compound; symmetry; functional; result
NiSbAs; P21/c; r2SCAN meta-GGA; density of states within about 0.4 eV of the Fermi energy 0.370 states/eV per atom
orthorhombic Ba2Rh2Si5Ge; Amm2; DFT (PBEsol); "density of states within about 0.4 eV of the Fermi energy 0.402 states/eV per atom; Voigt–Reuss–Hill shear modulus 50.84 GPa; VRH-averaged elastic modulus E 130.2 GPa; highest zone-center phonon frequency of the computed cell 352.2 cm-1; ΔH_mix relative to BaRhGe3 (I4mm) and BaRhSi3 (I4mm) -6.713 meV per atom; VRH Poisson's ratio 0.280"
tetragonal Pt2CuAl; P4/mmm; rev-vdW-DF2; density of states within about 0.4 eV of the Fermi energy 0.217 states/eV per atom
rock-salt tin arsenide; Fm-3m; HSE06 hybrid DFT; density of states within about 0.4 eV of the Fermi energy 0.283 states/eV per atom